DFT results

hexagonal Bi2O9Si3 (No. 176), Bi-site Hg (HgBi), 1 in 4 by r2SCAN+D3(BJ)-ATM -> substitutional energy 4.95 eV
orthorhombic IrRh5W2 (No. 38) by r²SCAN -> bulk modulus B 324 GPa
hexagonal SbSc2Se (No. 187), (11-20)-oriented surface, 3.9 Å film by r2SCAN+SOC -> calculated electronic band gap 0.00 eV
tetragonal AgAl (No. 129), (100)-oriented surface, 7.1 Å film by r²SCAN -> mean nearest-neighbour (NN) spacing 2.757 Å, extent of the slab's atomic coordinates along the surface normal 5.621 Å, shortest interatomic distance 2.685 Å
hexagonal Sn3SrTi (No. 194), (11-20)-oriented surface, 13.8 Å film by GGA-PBEsol -> vacuum work function 4.21 eV
tetragonal Al4V5 (No. 139) by HISS -> density of states N(E) averaged over approximately EF ± 0.4 eV 0.351 states/eV per atom
rhombohedral BrCuO2 (No. 166) by PBEsol+DMFT -> max. long-lived d moment (PM state) 0.640 μ_B, max. instantaneous d moment 0.970 μ_B, quasiparticle mass enhancement 2.615
half-Heusler GeNiTi, (110)-oriented surface, 11.9 Å film by r2SCAN+rVV10 -> specific surface energy 2.64 J/m^2
Ag3Br2Cl2 (P-1), (100) surface, 7.8 Å film by vdW-DF2 -> VBM depth below vacuum 6.69 eV
tetragonal CaCu4Sb2 (No. 136) by GGA-PBEsol -> formation energy per atom -0.24 eV atom⁻¹
monoclinic Al5Ga2N7 (No. 12), (001)-oriented surface, 12.8 Å film by GGA-PBEsol -> specific surface energy 1.67 J/m^2
Ca2Ga6Y, (10-10) surface slab, about 13 Å thick ({11-20} on the underlying hexagonal axes) by r²SCAN -> density of states N(E) averaged over approximately EF ± 0.2 eV 0.468 states/eV per atom
trigonal CuHfZn (No. 157), Zn-site Mg (MgZn), 1 in 9 by GGA-PBEsol -> substitutional energy 0.78 eV
HfSn2S6 (P-3m1), neutral Li interstitial, 36-atom cell by HSE06+D3(BJ) -> calculated largest energy gap near the Fermi level 1.934 eV, calculated E_LUMO − E_HOMO 0.000 eV
Sc4ZnN3 (P63/mmc), Fe substituting for Zn, 25% Fe by GGA-PBEsol -> density of states N(E) averaged over approximately EF ± 0.4 eV 0.430 states/eV per atom, highest spin moment of any atom 2.309 μ_B
rhombohedral AgCuInPd2 (No. 160), (11-20)-oriented surface, 8.7 Å film by GGA-PBEsol (remark: doubtful: the cells may differ in a second way, such as a distortion that only some of them made, so their differences needn't come from the stated change) -> vacuum work function 4.34 eV
trigonal HfS6VZr (No. 149), 2D slab, 1 layer by DFT-LDA -> density of states N(E) averaged over approximately EF ± 0.2 eV 0.583 states/eV per atom, spin polarisation near the Fermi level 98.97 %, highest spin moment of any atom 0.930 μ_B
CrSeI (Pmmn), sheet, 1 layer by HSEsol -> calculated electronic band gap 0.97 eV
hexagonal AsHfMo (No. 189), (10-10)-oriented surface, 12.2 Å film by r²SCAN -> calculated electronic band gap 0.00 eV
RbAu2PSe4 (I222) by r2SCAN+SOC -> hole effective mass (harmonic mean over directions) 0.861 m0
Y3Se2 (R-3m), (11-20) surface, 3.9 Å film by r²SCAN -> vacuum work function 3.02 eV
WB4 (P63/mmc), neutral B interstitial, 40-atom cell, W-rich by SevenNet-0 (machine-learned potential) -> formation energy E_f 2.17 eV
tetragonal Ga2LaPdZn (No. 119), (100)-oriented surface, 6.5 Å film by r2SCAN+SOC -> density of states N(E) averaged over approximately EF ± 0.2 eV 0.640 states/eV per atom
LaRhSb2, (100) film, about 13 Å thick (on the ordered crystal's own axes), with Sm for the outermost La by GGA-PBEsol -> density of states N(E) averaged over approximately EF ± 0.2 eV 1.339 states/eV per atom, spin polarisation near the Fermi level 54.93 %, highest spin moment of any atom 5.670 μ_B
α-nickel molybdate, Ni-site Pt (PtNi) (site 2 of 2), 1 in 4 by PBEsol+DMFT -> max. long-lived d moment (PM state) 1.850 μ_B, max. instantaneous d moment 1.899 μ_B
trigonal Sc2C (discandium carbide) (No. 164), Sc-site Re (ReSc), 1 in 18 by r²SCAN -> substitutional energy 1.33 eV
Y6PtIn2 (P-62m), neutral In vacancy, 27-atom cell by vdW-DF2 -> density of states N(E) averaged over approximately EF ± 0.4 eV 1.446 states/eV per atom
cubic NbRhSb (No. 216), (110)-oriented surface, 6.5 Å film by GGA-PBEsol -> calculated electronic band gap 0.00 eV
tetragonal LaSeSn (No. 129), (100)-oriented surface, 4.2 Å film by BEEF-vdW -> calculated electronic band gap 0.00 eV
chalcopyrite CuGaSe2 (I-42d), Ti substituting for Ga, 1 in 8 by GGA-PBEsol -> total magnetic moment per cell 0.926 μ_B, highest spin moment of any atom 0.710 μ_B
triclinic BiP4S4Sb3 (No. 1) by vdW-DF-cx (remark: doubtful: it includes the strain energy of another functional's geometry) -> energy of mixing ΔE_mix (reference states: SbPS and BiPS, both in space group P1) 5.626 meV atom⁻¹
Sr2PdAg (P21/m), (010) surface, 9.2 Å film by TASK -> calculated electronic band gap 0.00 eV